Simulation summary

Calculations on Sr2Cu2O5 (space group Pbam) (r2SCAN structure, axes c < a < b) with r²SCAN (remark: it has a gap, or nearly one, in some functional, so may be no metal) yield a mean Fermi velocity of 2.50 ×10⁵ m/s.
With RPBE//rev-vdW-DF2, we obtain for adsorbed NH3 on the Al/Co-terminated (110) surface of CoAl (surface cell area 0.91 nm²) (remark: not checked against measurements; a forced packing, past saturation) a mean adsorption energy per adsorbate (negative if bound) (7.7 per nm²) of 0.14 eV and a mean adsorption energy per adsorbate (negative if bound) (8.8 per nm²) of 0.27 eV.